First-principles data

| Formula | Case | Theory | Remark | Initial-state O 1s binding-energy shift (relative to its element's mean in the defect-free film) [eV] | Initial-state O 1s binding-energy shift (relative to the same atom without the defect) [eV] |
|---|---|---|---|---|---|
| non-crystalline InGaZnO4 formed by cooling at 3 kelvin per picosecond | O atom (of a hydroxyl; neighbours Ga at 1.84 Å (which has 4 O), Zn at 2.00 Å (5 O); H at 1.001 Å; 1.0 Å from the defect) at interstitial H (charge -1; as a hydroxyl; nearest metals Ga at 2.2 Å, In at 2.5 Å, Zn at 2.6 Å, Ga at 2.7 Å and Ga at 2.8 Å) | r2SCAN | not checked against measurements; a learned potential made the glass; it may ionize in a larger cell; metals trap two of the electrons, and in HSE06 such forms are almost never as stable as charge +1; includes a lasting rearrangement of the glass; without the cell's charged background, about 0.2 eV higher per unit of positive charge; with the core hole its sign may differ | 0.41 | 0.85 |
| amorphous 5:1:3 indium-gallium-zinc oxide | O atom (bonded to 3 In and 1 Zn; 2.69 Å from the defect) at an O vacancy holding one H (charge +1; as H on metal; the missing O was bonded to 3 In and 1 Zn; nearest metals In at 1.9 Å, In at 2.5 Å, In at 2.5 Å, Zn at 2.6 Å and In at 3.3 Å) | r2SCAN | not checked against measurements; a learned potential made the glass; includes a lasting rearrangement of the glass; without the cell's charged background, about 0.2 eV higher per unit of positive charge; with the core hole its sign may differ | 0.08 | -0.04 |
| amorphous 3:1:1 indium-gallium-zinc oxide | O atom (bonded to 2 In, 1 Ga and 1 Zn; 4.00 Å from the defect) at interstitial H (charge -1; as a hydroxyl; nearest metals In at 2.4 Å, In at 2.5 Å, In at 2.9 Å, Ga at 2.9 Å and Ga at 3.3 Å) | r2SCAN | not checked against measurements; a learned potential made the glass; metals trap two of the electrons, and in HSE06 such forms are almost never as stable as charge +1; without the cell's charged background, about 0.2 eV higher per unit of positive charge; with the core hole its sign may differ | 0.22 | 0.04 |
| In-Ga-O in the amorphous phase (In:Ga at. ratio 1:5) | O atom (bonded to 3 Ga; 3.40 Å from the defect) at interstitial H (charge -1; as a hydroxyl; nearest metals Ga at 2.6 Å, Ga at 2.6 Å, Ga at 2.7 Å, Ga at 2.8 Å and Ga at 2.8 Å) | r2SCAN | not checked against measurements; a learned potential made the glass; metals trap two of the electrons, and in HSE06 such forms are almost never as stable as charge +1; includes a lasting rearrangement of the glass; without the cell's charged background, about 0.2 eV higher per unit of positive charge; with the core hole its sign may differ | 0.11 | 0.01 |
| amorphous In-Zn oxide (In:Zn = 1:5) | O atom (bonded to 1 In and 3 Zn; 2.94 Å from the defect) (the lower in shift of 2 such) at an O vacancy (charge 0; the missing O was bonded to 1 In and 4 Zn; nearest metals Zn at 1.7 Å, Zn at 1.7 Å, In at 2.3 Å, Zn at 2.3 Å and Zn at 2.4 Å) | r2SCAN | not checked against measurements; a learned potential made the glass; it may ionize in a larger cell; with the core hole its sign may differ | -0.01 | -0.30 |
| amorphous 1:2:1 indium-gallium-zinc oxide | O atom (bonded to 1 Ga and 3 Zn; 2.89 Å from the defect) at an O vacancy holding one H (charge +1; as H on metal; the missing O was bonded to 1 In, 1 Ga and 1 Zn; nearest metals Ga at 1.7 Å, Zn at 1.9 Å, In at 2.9 Å, Zn at 3.5 Å and Ga at 3.5 Å) | r2SCAN | not checked against measurements; a learned potential made the glass; includes a lasting rearrangement of the glass; without the cell's charged background, about 0.2 eV higher per unit of positive charge; with the core hole its sign may differ | 0.69 | 0.23 |
| amorphous 4:1:1 indium-gallium-zinc oxide | O atom (bonded to 3 In and 1 Zn; 3.97 Å from the defect) at an O vacancy holding two H (charge +2; as one H on metal and a hydroxyl; the missing O was bonded to 2 In, 1 Ga and 1 Zn; nearest metals In at 1.6 Å, Ga at 2.4 Å, In at 2.5 Å, Zn at 2.8 Å and In at 3.7 Å) | r2SCAN | not checked against measurements; a learned potential made the glass; without the cell's charged background, about 0.2 eV higher per unit of positive charge; with the core hole its sign may differ | -0.20 | -0.24 |
| amorphous 1:3:2 indium-gallium-zinc oxide | O atom (of a hydroxyl; neighbours Zn at 1.99 Å (which has 4 O), Ga at 2.10 Å (5 O); H at 0.981 Å; 0.98 Å from the defect) at interstitial H (charge -1; as a hydroxyl; nearest metals Zn at 2.3 Å, Ga at 2.4 Å, Ga at 2.4 Å, In at 2.8 Å and In at 3.2 Å) | r2SCAN | not checked against measurements; a learned potential made the glass; metals trap two of the electrons, and in HSE06 such forms are almost never as stable as charge +1; includes a lasting rearrangement of the glass; without the cell's charged background, about 0.2 eV higher per unit of positive charge; with the core hole its sign may differ | 0.84 | 0.98 |
| In-Zn-O in the amorphous phase (In:Zn at. ratio 1:1) | O atom (of a hydroxyl; neighbours Zn at 1.98 Å (which has 5 O), In at 2.24 Å (5 O); H at 0.999 Å; 1.0 Å from the defect) at interstitial H (charge -1; as a hydroxyl; nearest metals Zn at 2.4 Å, Zn at 2.4 Å, Zn at 2.5 Å, In at 2.7 Å and In at 3.0 Å) | r2SCAN | not checked against measurements; a learned potential made the glass; it may ionize in a larger cell; metals trap two of the electrons, and in HSE06 such forms are almost never as stable as charge +1; without the cell's charged background, about 0.2 eV higher per unit of positive charge; with the core hole its sign may differ | -0.42 | -0.42 |
| non-crystalline Ga2O3 | O atom (bonded to 3 Ga; 3.47 Å from the defect) at an O vacancy (charge +2; the missing O was bonded to 3 Ga; nearest metals Ga at 2.2 Å, Ga at 2.4 Å, Ga at 2.7 Å, Ga at 3.4 Å and Ga at 3.5 Å) | r2SCAN | not checked against measurements; a learned potential made the glass; without the cell's charged background, about 0.2 eV higher per unit of positive charge; with the core hole its sign may differ | 0.45 | 0.24 |
| amorphous 1:4:1 indium-gallium-zinc oxide | O atom (bonded to 2 Ga and 1 Zn; 2.56 Å from the defect) at an O vacancy holding one H (charge -1; as H on metal; the missing O was bonded to 1 In and 2 Ga; nearest metals Ga at 1.4 Å, In at 1.9 Å, Ga at 2.1 Å, In at 3.4 Å and Ga at 3.5 Å) | r2SCAN | not checked against measurements; a learned potential made the glass; metals trap two of the electrons, and in HSE06 such forms are almost never as stable as charge +1; without the cell's charged background, about 0.2 eV higher per unit of positive charge; with the core hole its sign may differ | 0.02 | -0.15 |
| In-Zn-O in the amorphous phase (In:Zn at. ratio 2:1) | O atom (bonded to 2 In and 1 Zn; 3.14 Å from the defect) at an O vacancy (charge +2; the missing O was bonded to 3 In; nearest metals In at 2.1 Å, In at 2.6 Å, In at 3.4 Å, In at 3.5 Å and In at 3.5 Å) | r2SCAN | not checked against measurements; a learned potential made the glass; without the cell's charged background, about 0.2 eV higher per unit of positive charge; with the core hole its sign may differ | 0.14 | 0.03 |
| amorphous 10:1:1 indium-gallium-zinc oxide | O atom (bonded to 3 In; 2.90 Å from the defect) at an O vacancy holding one H (charge -1; as H on metal; the missing O was bonded to 3 In; nearest metals Ga at 1.6 Å, In at 2.1 Å, In at 2.1 Å, In at 2.2 Å and In at 3.9 Å) | r2SCAN | not checked against measurements; a learned potential made the glass; it may ionize in a larger cell; metals trap two of the electrons, and in HSE06 such forms are almost never as stable as charge +1; without the cell's charged background, about 0.2 eV higher per unit of positive charge; with the core hole its sign may differ | -0.01 | 0.11 |
| In-Ga-O in the amorphous phase (In:Ga at. ratio 1:2) | O atom (bonded to 2 In and 2 Ga; 3.51 Å from the defect) at interstitial H (charge -1; as a hydroxyl; nearest metals Ga at 2.5 Å, In at 2.6 Å, Ga at 2.6 Å, In at 2.8 Å and Ga at 2.9 Å) | r2SCAN | not checked against measurements; a learned potential made the glass; metals trap two of the electrons, and in HSE06 such forms are almost never as stable as charge +1; includes a lasting rearrangement of the glass; without the cell's charged background, about 0.2 eV higher per unit of positive charge; with the core hole its sign may differ | -0.11 | -0.07 |
| In-Zn-O in the amorphous phase (In:Zn at. ratio 1:3) | O atom (bonded to 1 In and 3 Zn; 3.01 Å from the defect) at an O vacancy holding two H (charge +2; as one H on metal and a hydroxyl; the missing O was bonded to 2 In and 2 Zn; nearest metals Zn at 1.8 Å, Zn at 2.3 Å, In at 2.5 Å, In at 2.6 Å and Zn at 2.8 Å) | r2SCAN | not checked against measurements; a learned potential made the glass; without the cell's charged background, about 0.2 eV higher per unit of positive charge; with the core hole its sign may differ | 0.03 | 0.11 |
| In-Ga-O in the amorphous phase (In:Ga at. ratio 3:1) | O atom (bonded to 2 In and 2 Ga; to 2 In and 1 Ga without the defect; 2.46 Å from the defect) at an O vacancy holding one H (charge -1; as H on metal; the missing O was bonded to 1 In and 2 Ga; nearest metals Ga at 1.7 Å, Ga at 1.9 Å, In at 2.0 Å, In at 3.2 Å and Ga at 3.2 Å) | r2SCAN | not checked against measurements; a learned potential made the glass; it may ionize in a larger cell; metals trap two of the electrons, and in HSE06 such forms are almost never as stable as charge +1; without the cell's charged background, about 0.2 eV higher per unit of positive charge; with the core hole its sign may differ | 0.22 | 0.32 |